clean (110) surface of InP, neutral Be atom on In's site, periodic surface cell, 1.47 nm²; rev-vdW-DF2//r2SCAN+rVV10 (remark: r2SCAN+rVV10 missed its lab check; may include the trapping of the dopant's carrier); E_seg (layer 6 → top layer), negative if favorable: 0.14 eV; segregation energy from the sixth atomic layer to the second atomic layer, negative if favourable: 0.08 eV; subsurface segregation energy from layer 6 to layer 3, negative if favored: -0.02 eV; ΔE_seg (L6 → L4), <0 favourable: -0.02 eV
H2O on the Rh(211) surface at a hexafluoroacetylacetonate precoverage of 1.7 nm⁻², 1.78 nm² cell, hfac: hexafluoroacetylacetonate; optB88-vdW//rev-vdW-DF2 (remark: the same calculation in rev-vdW-DF2 missed its lab check on clean surfaces; the layer rearranges into a lower form than its reference; the search may have missed a lower arrangement of the layer; the clean surface's cell may differ in width); adsorption energy penalty vs. the clean surface (positive = weaker binding): -0.43 eV